Simulation summary

## (100) Cs3VO2S2 surface [No. 44], 16.3 Å thick layer
HISS results
calculated smallest direct gap: 3.688 eV